Simulation summary

According to rev-vdW-DF2, the reaction Al(CH3)2I* → Al(CH3)2* + I* on Al/Cu-terminated η2-CuAl(001) (axes b < c < a) has a r(Al···I) of the scissile bond in the transition structure of 4.07 Å, a magnitude of the imaginary vibrational wavenumber at the saddle point, slab kept rigid of 36 cm^-1, a net Bader charge of the adsorbate at the transition state of -0.37 e and a ΔZPE‡ (forward) of -0.01 eV.